Computed values

[r2SCAN on r2SCAN+rVV10 geometries] surface-hydroxylated m-ZrO2(-111) (4.5 OH_br/nm²), Hf atom (in C6H16HfN2; bonded to 2 N, and to 4 O of the surface) of the adsorbed product of the step O-H* + O-Hf(NEtMe)3* → (O)2Hf(NEtMe)2* + HNEtMe (earlier: Hf(NEtMe)4 binds at O-H and loses NEtMe as HNEtMe), adsorption density 0.75 nm⁻² (remark: the product may have lower forms): Hf Bader charge (ground state) = 2.45 e, final-state Bader charge of Hf, including the core-hole charge = 2.51 e, increase in the adsorbate's Bader electron population with the core hole (an overestimate of the charge transfer) = 0.51
[r2SCAN on r2SCAN+rVV10 geometries] amorphous HfO2 with 6.7 OH groups/nm², surface Hf atom (bonded to 6 O, and to N of the adsorbate; 3.2 Å below the adsorbate-free surface's top heavy atom) beside intact adsorbed HNEt2, adsorption density 0.84 nm⁻² (remark: one small patch, and a learned potential made the glass): Hf Bader charge (ground state) = 2.62 e, final-state Bader charge of Hf, including the core-hole charge = 2.76 e
[r2SCAN meta-GGA] monoclinic HfO2(010) sandwiched between W(110) electrodes with 5.6 additional O atoms/nm², Hf atom (bonded to 6 O at 2.03 to 2.17 Å; 2.0 Å from the defect's centre; 2.8 Å into the monoclinic HfO2(010) from the electrode's outer plane) at an O vacancy (1.8 Å into the monoclinic HfO2(010) from the electrode's outer plane) in a stack (remark: one small model of the interface): Hf Bader charge (ground state) = 2.56 e, number of electrons gained by the core-ionized atom in bands within ~1 eV of EF = 0.48
[r2SCAN meta-GGA] one excess Hf atom in hydrogenated a-SiN at 20 at.% H, charge state 0, ground-state site in each structural model, averaged over models (remark: the glass is a bond-switching model): atoms-in-molecules (AIM) charge on Hf = 2.32 e, total spin moment of the cell = 0.0 μB